At the HSE06 level, the O–vacancy pair (O_C–Vac_C) in cubic diamond (carbon) (most stable configuration of each charge state) shows a relaxation volume in charge state +1 with the Fermi level at the valence band maximum of 0.7 Å^3, a relaxation volume at charge +1, Fermi level at the bottom of the conduction band of 1.6 Å^3, a biaxial strain coefficient of the defect formation energy ((001) plane, tensile positive), lowest value over all orientations, charge state +1, Fermi energy at the valence-band edge of -90 meV/%, a biaxial strain coefficient of the defect formation energy ((001) plane, tensile positive), highest value over all orientations, charge state +1, Fermi energy at the valence-band edge of -13 meV/%, a strain derivative of the defect formation energy for uniaxial stress along [110] (tensile strain positive), charge state +1, E_F at the VBM, minimum over defect orientations of -60 meV/% and a formation energy change per unit tensile strain under [110] uniaxial stress, highest value over orientations, q = +1, E_F at the valence band maximum of 47 meV/%.

At the HSE06 on r2SCAN geometries level, an In atom (bonded to 5 O; 2.75 Å from the defect) at an O vacancy (charge +2; the missing O was bonded to 1 In and 3 Zn; nearest metals Zn at 2.5 Å, In at 2.8 Å, Zn at 2.9 Å, Zn at 3.0 Å and Zn at 3.1 Å) in amorphous In-Zn oxide (In:Zn = 1:2) (remark: such values missed their lab check, which had only other elements; a learned potential made the glass; the sign means little, as η is near 1) shows a ¹¹⁵In NQCC (C_Q) of 201 MHz.

At the r2SCAN+rVV10//rev-vdW-DF2 level, the reaction Cu(hfac)(cod)(g) + [Al(N(CH3)2)3]2(g) → CuAl(s) + Al(N(CH3)2)2(hfac)(g) + cod(g) + 4 CH3NCH2(g) + 2 H2(g) (cod: 1,5-cyclooctadiene, hfac: hexafluoroacetylacetonate) (remark: this method missed its lab check, putting depositions too far uphill) shows a ΔE_el for the reaction of 6.07 eV, a ΔG at 200 °C with each gas at 1 bar of 0.68 eV, a ΔG at 300 °C with each gas at 1 bar of -0.27 eV and a ΔG at 400 °C with each gas at 1 bar of -1.23 eV.

At the HISS level, an O vacancy decorated with 2 H atoms in the interfacial region of HfO2 on GaN(0001) (interface 1, GaN (0001) (Ga face)/amorphous HfO2, d = 0.8 Å into the HfO2) (remark: one site in one model; shallow levels aren't counted; the passivant doesn't stay bonded at the defect; includes a wider rearrangement of the stack) shows an energetically favoured charge state with E_F at the top of the GaN valence band of 4 e and a lowest-energy charge state with the Fermi level at the GaN CBM of 0.00 e.

At the r2SCAN on HSE06 geometries level, Sn-site Ni in cassiterite (tin dioxide) (charge -1, spin 3/2, about D2h symmetry, nucleus: Sn with 6 O at 2.04 to 2.09 Å, 3.15 Å from the atom with the most spin, mean of 2 alike) (remark: the ground state is unsure) shows a Voronoi spin population of the atom of -0.001 electrons.

According to HSE06, Si on Al's site next to Ti on Al's site in wurtzite AlN (P63mc) (in its lowest form at each charge) (remark: not checked against measurements) has a hydrostatic strain-induced shift in formation energy for charge state q = -1 at ΔV/V = -1.5%, with E_F at the valence band maximum of 105 meV, a hydrostatic strain-induced shift in formation energy for charge state q = -1 at ΔV/V = +1.5%, with E_F at the valence band maximum of -107 meV, a change in defect formation energy at -2% biaxial strain in the (001) plane for charge state -1, with the Fermi level at the VBM of 485 meV, a strain-induced shift in formation energy for the lowest-energy defect orientation, uniaxial stress along [100], -1% strain, q = -1, E_F = E_VBM of 76 meV and a strain-induced shift in formation energy for the lowest-energy defect orientation, uniaxial stress along [100], +1% strain, q = -1, E_F = E_VBM of -111 meV.

At the G0W0@ωB97X-D3(BJ)//ωB97X-D3(BJ) level, gaseous SiF2(SMe) (name: difluoro(methanethiolato)silicon) (remark: not checked against measurements) shows a binding energy of occupied level 1, counted from the highest, with levels of like energy grouped of 9.1 eV, a binding energy of occupied level 2, counted from the highest, with levels of like energy grouped of 10.1 eV, a binding energy of occupied level 3, counted from the highest, with levels of like energy grouped of 10.4 eV, a binding energy of occupied level 4, counted from the highest, with levels of like energy grouped of 12.1 eV, a binding energy of occupied level 5, counted from the highest, with levels of like energy grouped of 12.6 eV and a binding energy of occupied level 6, counted from the highest, with levels of like energy grouped of 13.7 eV.

At the rev-vdW-DF2 level, an ordered monolayer of the alcohol C12H26O (R-OH → RO* + H*, R = dodecyl, H* on a surface anion) on bare tetragonal SrTiO3(001), TiO2-ended (remark: not checked against measurements; a small difference, which magnifies errors; at one density or more, protons moved, so the layer isn't quite the equation's product) shows a ΔE_rxn per additional molecule for a coverage change from 3.30 to 4.95 nm⁻² (exothermic if negative) of -2.0 eV.

According to HSE06, Li on Ga's site next to S on O's site in β-Ga2O3 (C2/m) (charge -1, spin 1/2, on the Ga site with 4 O at a mean 1.84 Å and the O site with 3 Ga at a mean 1.91 Å, about Cs symmetry, nucleus: O with 2 Ga at 1.79 to 1.84 Å and 1 Li at 1.82 Å, 2.86 Å from the atom with the most spin, mean of 2 alike) (remark: this charge is never the stable one) has a Fermi contact hyperfine coupling a_iso of ¹⁷O of -19.6 MHz, an electron–nuclear dipolar coupling constant T for ¹⁷O (A∥ = A_iso + 2T) of -10.3 MHz, a ¹⁷O quadrupolar coupling constant C_Q of -5.56 MHz, a quadrupole asymmetry parameter of 0.70, a Voronoi spin population of the atom of 0.061 electrons and a spin-up minus spin-down s occupation in the atom's PAW sphere of 0.003 electrons.

At the HSE06-D3(BJ)//r2SCAN+rVV10 level, the reaction OH* + aniline → NHPh* + H2O (surface group's replacement) on OH-terminated amorphous InGaZnO4 (6.9 OH nm⁻²) (periodic cell with a 1.16 nm² cross section) (remark: not checked against measurements; a higher saddle may lie on the way; one patch of a glass that a learned potential made; the barrier may be largely the molecule's release from another site) shows an intrinsic activation energy (adsorbed state to transition state) of 0.68 eV, a transition state energy E_TS referenced to the non-interacting reactants of -0.53 eV and a reverse energy barrier from the product state before desorption of 0.29 eV.

At the r²SCAN level, a C–N defect pair (C_O–N_O) in α-alumina (charge +1, C1 symmetry, atom: the defect's N, with 1 C and 3 Al as neighbours) (remark: the ground state's spin is unsure) shows a largest wavenumber from the one-atom partial Hessian (rest of the lattice frozen) of 851 1/cm, an Einstein-oscillator wavenumber ν̃_E for one atom vibrating along its second-stiffest axis in an otherwise rigid lattice of 641 1/cm and an Einstein wavenumber along the softest principal axis (all other atoms fixed) of 566 1/cm.

At the HSE06 ΔSCF on r2SCAN+rVV10 geometries level, a C atom (in C5HF6O2; bonded to O and 2 C; one of 2 alike) of reacted hexafluoroacetylacetone (enol) (split into C5HF6O2 (on In) and H (on O)) on hydroxylated bixbyite In2O3(111) surface with 3.4 bridging OH groups per nm² (adsorbed at an areal density of 0.56/nm²) (remark: not checked against measurements; other products may be lower; less sure, as electrons probably drifted into a level that the hole pulls down) shows a core-level C 1s binding-energy shift (relative to C bonded to O and 2 C in gaseous Hhfac, a mean over 2 such atoms) of -2.44 eV.